Formula  System  Theory  Remark  Quadrupole coupling C_Q of ¹⁷O [MHz]
amorphous In-Zn oxide (In:Zn = 1:5)  O atom (bonded to 4 Zn at 1.93 to 2.03 Å), defect-free, quenched sample 6  HSE06 on r2SCAN geometries  such values missed their lab check; a learned potential made the glass  3.26